Calculated properties

[TASK on r2SCAN geometries] F-43m 3C-SiC with V impurities filling 6.25% of the Si sites (N_V = 3.0×10²¹ cm⁻³), neutral dopants in a periodic supercell, lattice constants fixed at the undoped r2SCAN values, -42m site symmetry, without SOC (remark: not checked against measurements; another form is close in energy, and other methods may prefer it): vanadium character of the conduction band edge = 14 %, minority-spin CBM minus majority-spin CBM = 0.075 eV
[r2SCAN-D4//ωB97X-D3(BJ)] gaseous Te(NEtMe)2, name: bis(ethylmethylamido)tellurium (remark: not checked against measurements): ionisation energy (vertical) = 7.35 eV, adiabatic electron affinity (AEA) = 0.75 eV, E(neutral) − E(anion) at the anion's equilibrium geometry = 1.65 eV
[HISS] a Si dangling bond (backed by three N) near the interface of Si3N4 on the polar faces of Al0.25Ga0.75N, 1.0 Å into the amorphous Si3N4 from interface 2, the N face, (000-1), of Al0.25Ga0.75N against Si3N4, total charge 0, reaction: Si-H + HCl → Si-Cl + H2 (remark: one path at one site in one model; not checked against measurements): E_rel of the initial state (ref. charge-neutral passivated site alone and free HCl) = 1.47 eV, TS energy vs. isolated neutral passivated site + HCl(g) = 2.23 eV, FS energy vs. lone neutral passivated center and HCl(g) = 1.37 eV, ΔE_rxn (separated reactants → separated products) = 0.10 eV
[binary-encounter-Bethe (BEB) theory on G0W0 levels//ωB97X-D3(BJ)] gaseous S(OH)(OtBu), name: (tert-butoxo)(hydroxo)sulfur (remark: not checked against measurements): Maxwellian EII rate coefficient at kT_e = 2 eV = 4.4e-16 m³/s, Maxwellian EII rate coefficient at kT_e = 3 eV = 3.4e-15 m³/s, Maxwellian EII rate coefficient at kT_e = 5 eV = 2.3e-14 m³/s, Maxwellian EII rate coefficient at kT_e = 10 eV = 1.2e-13 m³/s
[HSE06+D3(BJ)] an O vacancy near the interface of amorphous HfO2 on monolayer WS2, 4.3 Å into the amorphous HfO2 from interface 2, at a site bonded to 4 Hf (remark: one site in one model; one charge is only metastable; includes a wider rearrangement of the stack; not converged with the cell's size; a lower structure may be missing; this method missed its lab check): +2/0 trap level above the valence band edge of amorphous HfO₂ = 4.11 eV, E_CBM(a-HfO₂) − ε(+2/0) = 1.45 eV
[harmonic transition-state theory on rev-vdW-DF2] the reaction WOF4* + Si(CH3)3* → WOF3* + SiF(CH3)3* on W(110) (remark: this method missed its lab check on barriers; the path may rise further; a lower minimum lies just before the saddle; only an estimate, as no saddle converged; further bonds break past the saddle): lg(kf/s⁻¹) at 200 °C, site-normalised, unit coverages = 1.0, lg(kf/s⁻¹) at 300 °C, site-normalised, unit coverages = 3.1, lg(kf/s⁻¹) at 400 °C, site-normalised, unit coverages = 4.5
[LAK on r2SCAN geometries] β-Ga₂O₃:Bi (C2/m) with [Bi] = 3.2×10²¹ cm⁻³ (8.33% of the Ga sites), neutral dopants periodically arranged on sites with 6-fold oxygen coordination, undoped lattice constants from r2SCAN, SOC omitted (remark: not checked against measurements; the conduction band edge is ill-defined): ΔEC on doping, lowest sublevel of the split edge = -2.373 eV, unfolded spectral weight of the lowest component of the split conduction band minimum = 35 %, shift of the second-lowest split CBM level upon doping = 0.730 eV, unfolded spectral weight of the second-lowest component of the split conduction band minimum = 60 %
[CCSD(T)//ωB97X-D3(BJ)] gas-phase oxidative addition Rh(MeCp) + CH3OH → RhH(CH3O)(MeCp) (remark: the same calculation in ωB97M-V missed its lab check on activation energies; its basis overbinds saddles with such heavy atoms, so the barrier is probably too low): ΔH‡ (298 K, singlet path, vs. separated reactants) = -32.2 kJ/mol
[r2SCAN on r2SCAN+rVV10 geometries] F/a-Al₂O₃ at 7.2 F atoms nm⁻², W atom (bonded to 6 C) of intact adsorbed W(CO)6, coverage = 0.90/nm2 (remark: one small patch, and a learned potential made the glass; the surface is metastable, as it has a lower form): ground-state QTAIM charge of W = 1.58 e, q_Bader(W) with the core hole (hole charge included) = 1.33 e, ΔN_Bader of the adsorbate (core-hole state minus ground state, overestimates charge transfer) = 0.05
[RPBE//rev-vdW-DF2] N₂H₄* → NH₂NH* + H* on Rh(111) precovered with 1.3 hfac nm⁻², 1.57 nm² cell, hfac: hexafluoroacetylacetonate (remark: any barrier to entering the layer is left out): transition-state energy referenced to the vapour-phase reactant = 0.05 eV
[r2SCAN on HSE06 geometries] zinc-blende BN, C-C pair (C_B–C_B), charge +1, spin 1/2, about Cs symmetry, nucleus: N with 1 C at 1.45 Å and 3 B at 1.57 to 1.60 Å, 1.45 Å from the atom with the most spin (remark: in a test radical the isotropic part was over 25% off the all-electron value): ¹⁴N Fermi contact hyperfine constant = -4.31 MHz, nitrogen-14 anisotropic hyperfine parameter (A∥ − a)/2 = 1.28 MHz
[PBEsol] diffusion of the interstitial B along the (211) twin boundary in C11b MoSi2 (remark: not checked against measurements; some host atoms leave their sites in the lowest form): ΔEm ([12̄0]) = 0.99 eV, ΔEm ([215̄]) = 0.99 eV, lowest activation energy for migration along the boundary minus that in the bulk = -0.95 eV, migration barrier in the easiest direction minus the bulk's, plus the segregation energy = -2.00 eV